1. Ge7Si25 [P1], (001) surface, ending in Ge3Si over GeSi3, from the bulk band edges: hybrid DFT (HSE06) CBM depth below vacuum 4.04 eV
2. ordered ZnSe$_{0.2}$S$_{0.8}$ [I$\bar{4}$m2, tetragonal], (001) facet, terminated by half a layer of Zn, with S, Zn, S, Zn, S, Zn and S beneath, from the bulk band edges: DFT (r2SCAN) CBM depth below vacuum 3.29 eV